MnGaGe in Fmmm by r²SCAN => density of states within about 0.4 eV of the Fermi energy 0.469 states/eV per atom, spin polarization P close to the Fermi level -17.88 %, highest spin magnetic moment among all atomic sites 3.264 μ_B; vs observed: MnGaGe (Cu2Sb type, P4/nmm): ordered moment 1.66 μB (for Mn, M(I) site)
CrPdNi4 in #216 by r²SCAN (remark: not the ground state) => density of states within about 0.4 eV of the Fermi energy 1.656 states/eV per atom, spin polarization P close to the Fermi level -13.13 %, highest spin magnetic moment among all atomic sites 3.423 μ_B
Ba4MnZn3Ge4 in #121 by BEEF-vdW => density of states within about 0.4 eV of the Fermi energy 0.275 states/eV per atom, spin polarization P close to the Fermi level 9.58 %, highest spin magnetic moment among all atomic sites 3.835 μ_B
Zn4In3HgAl4 in #107 by GGA-PBEsol (remark: doubtful) => density of states within about 0.4 eV of the Fermi energy 0.317 states/eV per atom
V2Rh2ZnIn in #99 by HSE (remark: doubtful) => density of states within about 0.4 eV of the Fermi energy 0.572 states/eV per atom
ordered W0.75Mo0.25Ta2 in #71 by AM05 => density of states within about 0.4 eV of the Fermi energy 0.961 states/eV per atom
ordered Sr2.5Ca0.5Ag2Zn in #12 by r2SCAN+SOC => density of states within about 0.4 eV of the Fermi energy 0.730 states/eV per atom
HgPb3Sn2Te6 in #12 by HSE => density of states within about 0.4 eV of the Fermi energy 0.185 states/eV per atom
MoRu in #59 by r2SCAN+rVV10 => density of states within about 0.4 eV of the Fermi energy 0.907 states/eV per atom
ScHf3Ti2 in Amm2 by HSE03 => density of states within about 0.4 eV of the Fermi energy 0.687 states/eV per atom, G_H 62.53 GPa, Hill Young's modulus E_H 155.5 GPa, Γ-point frequency of the computational cell's topmost phonon branch 245.8 1/cm, mixing enthalpy with respect to P-62m ScTi5 and P-62m ScHf5 38.13 meV per atom, Poisson's ratio (Voigt–Reuss–Hill average) 0.243
Nb2MoPt in #71 by rev-vdW-DF2 => density of states within about 0.4 eV of the Fermi energy 1.080 states/eV per atom
Zr3Ti6CN2 in C2/m, +2.4% biaxial strain in the (001) plane, other dimensions held by r2SCAN+SOC => density of states within about 0.4 eV of the Fermi energy 0.678 states/eV per atom, energy relative to the unstrained structure 17.89 meV per atom, average in-plane stress (tensile positive) 7.334 GPa
ordered W0.5Mo0.5Ge0.75Si1.25 in #99 by WC => density of states within about 0.4 eV of the Fermi energy 0.171 states/eV per atom
YAlHfN2 in #12 by r²SCAN => density of states within about 0.4 eV of the Fermi energy 0.386 states/eV per atom
ordered NbS1.25Se0.75 in #8 by LDA => density of states within about 0.4 eV of the Fermi energy 0.703 states/eV per atom
rock-salt CdO by r2SCAN+rVV10 => density of states within about 0.4 eV of the Fermi energy 0.261 states/eV per atom
CuZn3Te4 in #215 by HSE => density of states within about 0.4 eV of the Fermi energy 0.399 states/eV per atom
Cd3PbSe4 in #221 by LDA => density of states within about 0.4 eV of the Fermi energy 0.166 states/eV per atom
Y3PdLi2 in #123 by optB88-vdW => density of states within about 0.4 eV of the Fermi energy 0.993 states/eV per atom
Ta2WPtSe8 in #156 by LDA => density of states within about 0.4 eV of the Fermi energy 0.537 states/eV per atom
Y3Ag2Al in #123 by HSE => density of states within about 0.4 eV of the Fermi energy 0.488 states/eV per atom
Ni3PtN in #221 by rev-vdW-DF2 => density of states within about 0.4 eV of the Fermi energy 1.402 states/eV per atom
PdPtAl4 in #123 by GGA-PBEsol (remark: doubtful) => density of states within about 0.4 eV of the Fermi energy 0.339 states/eV per atom
PtMgIn in #216 by MS-PBEl => density of states within about 0.4 eV of the Fermi energy 0.427 states/eV per atom
VCrB in #46 by WC => density of states within about 0.4 eV of the Fermi energy 0.666 states/eV per atom
Cd3Y6Al2In in Immm by LDA => density of states within about 0.4 eV of the Fermi energy 0.707 states/eV per atom
Sc6As3Te2Se in #12 by r²SCAN => density of states within about 0.4 eV of the Fermi energy 0.447 states/eV per atom, Γ-point frequency of the computational cell's topmost phonon branch 259.7 1/cm, mixing enthalpy with respect to R-3m Sc2AsSe and R-3m Sc2AsTe 12.69 meV per atom
HfSnS4 in P2/m by LDA => density of states within about 0.4 eV of the Fermi energy 0.188 states/eV per atom
MgLaY in #107 by OFR2 => density of states within about 0.4 eV of the Fermi energy 1.243 states/eV per atom
Y10PN in #10, (001)-plane biaxial strain: +3% by AM05 => density of states within about 0.4 eV of the Fermi energy 1.392 states/eV per atom
L10 MnPd in #123 by GGA-PBEsol => density of states within about 0.4 eV of the Fermi energy 0.546 states/eV per atom, highest spin magnetic moment among all atomic sites 3.706 μ_B; vs observed: MnPd (CuAuI type, P4/mmm): ordered moment 4.4 μB (for Mn, 298 K, neutron diffraction)
LaYP2 in P4/mmm by BEEF-vdW => density of states within about 0.4 eV of the Fermi energy 0.143 states/eV per atom, mixing enthalpy with respect to Fm-3m LaP and Fm-3m YP 50.87 meV per atom